DFT results

Within r²SCAN on r²SCAN+rVV10 geometries, a surface Ru atom (bonded to 9 Ru, and to Nb of the adsorbate; 0.1 Å below the adsorbate-free surface's top heavy atom) beside intact adsorbed NbCl5 on bare Ru(0001) (coverage 0.99 per nm²) is found to have a net Bader charge of the ruthenium atom in the ground state of -0.15 e and a Ru Bader charge (core-hole state, incl. hole charge) of -0.42 e.
Within r²SCAN on r²SCAN+rVV10 geometries, a surface Ru atom (bonded to H, 6 Al and 4 Ru, and to C and Ru of the adsorbate; 0.1 Å above the adsorbate-free surface's top heavy atom) beside intact adsorbed Ru(EtCp)2 on bare RuAl(110) (coverage 1.00 per nm²) (remark: partly dissociated, with a bond stretched by over 18%; at best metastable, as a reacted form is lower) is found to have a net Bader charge of the ruthenium atom in the ground state of -1.44 e and a Ru Bader charge (core-hole state, incl. hole charge) of -1.33 e.